First-principles data

## otherwise H-passivated Si(001)-(2×1) surface, band of the wag of BH2 bonded to Ge and Si (mixed with the Ge-B stretch of BH2 bonded to Ge and Si; bend of SiH bonded to B and two Si; the lower in wavenumber of 2 such; one mode per cell) at the reacting site after the step BH3(g) → BH2* + H* (at the two atoms of one dimer (bare Si and bare Ge)), 2.4 nm² cell
r²SCAN+rVV10 results
remark: the product may have lower forms
proportion of the band due to the named motion: 42 %

## gas-phase ion-pair formation e⁻ + GeH2(NMe3) → GeH(NMe3)⁺ + H⁻ + e⁻
B2GP-PLYP-D3(BJ)//ωB97X-D3(BJ) results
remark: not checked against measurements
thermochemical threshold at 0 K: 8.34 eV

## the gas-phase dissociative electron attachment e⁻ + RuH3 → RuH2⁻ + H
PBE0-D3(BJ)//ωB97X-D3(BJ) results
remark: not checked against measurements
thermochemical threshold at 0 K: 1.55 eV

## hydroxylated α-Al2O3(0001) slab bearing 15.3 bridging OH per square nanometer of surface, band of the O-H stretch of hydrogen-bonded OH bonded to two Al (2 modes per cell) at the reacting site before the step O-H* + Hf(MeCp)2Me(OMe) → O-Hf(MeCp)2(OMe)* + CH4, 1.4 nm² cell
rev-vdW-DF2 results
remark: not checked against measurements
IR band intensity per simulation cell (electric field along the surface normal): 0.4 km/mol

## Cu2O(100) with 5.6 bridging OH per nm² (a model of copper's native oxide) versus amorphous HfO2 with 6.7 OH per nm², initial uptake of tetrakis(dimethylamido)hafnium after the inhibitor butylphosphonic acid (100 Pa; a full layer wherever it stays), precursor at 10 Pa
transition-state theory on r²SCAN+rVV10 (no better than guessing on published processes) results
remark: this method missed its lab check on sticking probabilities; first steps on ideal surfaces, not a film's selectivity; one patch of a glass that a learned potential made; this approach missed its lab check on selectivity; uptake on HfO2 is rough; uptake on oxidised Cu may be too low
lg of the uptake rate on surface-oxidised Cu relative to that on HfO2, at 150 °C: -58.4
lg of the uptake rate on surface-oxidised Cu relative to that on HfO2, at 250 °C: -46.8
lg of the uptake rate on surface-oxidised Cu relative to that on HfO2, at 350 °C: -38.9

## gas-phase reaction e + RuF(NH2) → NH2⁺ + RuF + 2e
CCSD(T)//ωB97X-D3(BJ) results
remark: not checked against measurements
thermochemical threshold at 0 K: 14.63 eV

## rutile TiO2 (P42/mnm), Pd on Ti's site, in the growth that favours it most, with chemical potentials relative to the elements of -0.08 eV for Pd and -7.76 eV for Ti
r²SCAN with HSE06 band edges results
remark: a lower state may be missing; not checked against measurements
formation energy (charge -3, Fermi level at VBM): 8.15 eV
formation energy (charge -4, Fermi level at VBM): 11.21 eV

## amorphous SiO2 with 4.1 OH per nm², reaction O-H* + Ru(dmpd)2 → O-Ru(dmpd)* + Hdmpd (Ru(dmpd)2 = bis(2,4-dimethylpentadienyl)ruthenium) at a full inhibitor layer of acetic acid (bound by AcOH + OH* → C2H3O2* + H2O; 3.4 per nm²), 1.45 nm² cell, gas at 10 Pa
transition-state theory on optB88-vdW//r²SCAN+rVV10 results
remark: not checked against measurements; from a constrained structure, not a true saddle; one patch of a glass that a learned potential made; the slab has a lower form; with estimated vibrations
Arrhenius parameter Ea for the rate constant from the adsorbed state at 250 °C: 1.35 eV
base-10 logarithm of the unimolecular rate constant from the adsorbed state in s⁻¹ at 250 °C: 0.5
decadic logarithm of the reverse reaction rate constant, k in s⁻¹, at 250 °C: 9.7
log10 of the probability of reaction per gas-surface collision at 250 °C: -9.7

## gaseous AlMe2(vinyl), name: dimethyl(vinyl)aluminium
CCSD(T)//ωB97X-D3(BJ) results
remark: not checked against measurements; the ion is at best metastable
adiabatic EA: 0.07 eV
vertical detachment energy of the anion: 0.73 eV

## one Ru atom on free-standing pristine graphene, at 6% biaxial tension, where it lands
r²SCAN+rVV10 results
electrons lost by Ru according to Bader charge analysis: 0.54 e
Ru magnetic moment (Hirshfeld): 1.72 Bohr magnetons
total magnetization: 2 Bohr magnetons
d_min(Ru–C): 2.24 Å

## ZnInGaO4 (R3m, #160), Au incorporated on the Ga sublattice, ordered model, neutral, 1e20 defects/cm³
HSE06 (partly with r²SCAN force constants) + T-matrix and Boltzmann transport results
remark: the same calculation in r2SCAN missed its lab check; the real, disordered material conducts heat much less well
average inverse relaxation time for phonon-defect scattering at 0.5 THz (mass term only): 0.018 ns⁻¹
average inverse relaxation time for phonon-defect scattering at 1 THz (mass term only): 0.32 ns⁻¹
average inverse relaxation time for phonon-defect scattering at 1.5 THz (mass term only): 2.1 ns⁻¹
average inverse relaxation time for phonon-defect scattering at 2 THz (mass term only): 8.8 ns⁻¹
average inverse relaxation time for phonon-defect scattering at 3 THz (mass term only): 18 ns⁻¹
average inverse relaxation time for phonon-defect scattering at 4 THz (mass term only): 47 ns⁻¹

## gas-phase reaction Si(NH2)2(NMe2)2 → Si(NH2)(NMe2)2 + NH2
PBE0-D3(BJ) results
R(Si-N_LG) in the reactant, LG = leaving group: 1.723 Å
total WMBO to the leaving ligand: 0.84
relaxed bond force constant k_relaxed for the bond that dissociates: 377 N/m
total Bader charge of the departing ligand in the reactant complex: -0.78 e
electronic dissociation energy to frozen fragments: 474 kJ mol⁻¹

## fluorine–iodine neutral-atom pair in isolation, lowest electronic state found, spin-unrestricted
scalar-relativistic r²SCAN results
⟨S**2⟩ at r = 0.5 Å: 0.00
⟨S**2⟩ at r = 0.6 Å: 0.00
⟨S**2⟩ at r = 0.7 Å: 0.00
⟨S**2⟩ at r = 0.8 Å: 0.00
⟨S**2⟩ at r = 0.9 Å: 0.00
⟨S**2⟩ at r = 1 Å: 0.00

## P-4m2 Si3Ge with 7.5×10²⁰ Te atoms/cm³ occupying 6.25% of the Ge positions, ordered alloy, periodic array of neutral dopants, at the undoped r2SCAN lattice, no spin-orbit coupling
HSE06 on r²SCAN geometries results
remark: not checked against measurements
no. of mobile electrons per dopant atom: 2
calculated band gap Eg of the undoped host: 0.908 eV

## a-ZrO2, one He atom, at one cell's bottleneck, in a ring of 4 Zr and 4 O atoms, centred 1.55 Å from the nearest atom of the undisturbed glass, closest contact He to O 2.03 Å, at the transition state
r²SCAN+rVV10 results
remark: a learned potential made the glass; bonds of the glass change
guest harm. vib. freq. (highest, glass fixed): 800 cm⁻¹
harmonic vibrational frequency of the guest's 2nd highest mode with the glass atoms frozen: 380 cm⁻¹

## Ge–Sn bond cleavage in Ge(OH)3-SnH3 (a cluster model of GeSn) by HF in aqueous solution, 3 further explicit waters, etchant at 1 mol/L, associative path
ωB97M-V/C-PCM//B3LYP-D4 results
remark: this method missed its lab check; the change with temperature is unreliable
log10 of the per-bond transition state theory rate in s⁻¹ at 80 °C in 1 M etchant: -8.3

## gaseous BCl2(NSi2H6), name: dichloro(disilylamino)borane
B2GP-PLYP-D3(BJ)//ωB97X-D3(BJ) results
remark: not checked against measurements
IE_ad: 9.72 eV

## gaseous AlCl(NMe3)⁺, doublet, cation of: chloro(trimethylamine)aluminium
ωB97X-D3(BJ) results
vibrational zero-point energy: 3.428 eV

## reaction Ru(CH2CHCH2)2(cod)* + H* → Ru(CH2CHCH2)(cod)* + CH3CHCH2* on Ru(0001), cod: 1,5-cyclooctadiene
optB88-vdW//rev-vdW-DF2 results
remark: this method puts whole depositions too far uphill
reaction energy relative to isolated adsorbed species, without coadsorbate interactions: -1.74 eV

## an isolated pair of neutral Cl and Zn atoms, lowest electronic state found, head-on collision, by centre-of-mass energy
scalar-relativistic CCSD(T) results
remark: not checked against measurements
distance of closest approach at 1 eV: 1.664 Å
distance of closest approach at 3 eV: 1.578 Å
distance of closest approach at 10 eV: 1.409 Å
distance of closest approach at 30 eV: 1.194 Å
distance of closest approach at 100 eV: 0.920 Å
distance of closest approach at 300 eV: 0.701 Å

## WCl6 + CH3OH → W(CH3O)Cl5 + HCl (gas-phase protonolysis)
CCSD(T)//ωB97X-D3(BJ) results
remark: the same calculation in ωB97M-V missed its lab check on transition metals' reaction enthalpies
ΔH_rxn at 298 K: -69.7 kJ mol⁻¹

## pristine NiAl (110) facet, surface Al atom (bonded to 6 Ni and 3 Al, and to O of the adsorbate; 0.2 Å above the adsorbate-free surface's top heavy atom; one of 2 alike) beside intact adsorbed CO2, coverage 1.08 per nm²
RPBE ΔSCF on r²SCAN+rVV10 geometries results
remark: its lab check passed, but had no case like this; its calibration, in a metal, may not carry over; at best metastable, as a reacted form is lower
Al 2p3/2 XPS peak position on a Fermi-referenced binding-energy scale calibrated with one measured line: 73.03 eV

## monoclinic Hf0.25Zr0.75O2 (P21/c) with uncompensated O vacancies on 1.56% of O sites, stress-free, one quasi-random Zr24Hf8O63 cell
hybrid DFT (HSE06) results
remark: not checked against measurements
calculated band gap Eg (counting any defect levels): 2.3 eV

## the reaction Ir(CH2CHCH2)(CO)3* + O* → Ir(CO)3* + CH2CH(CH2)O* on Ir(211)
rev-vdW-DF2 results
remark: this method puts whole depositions too far uphill
reaction energy relative to isolated adsorbed species, without coadsorbate interactions: -1.02 eV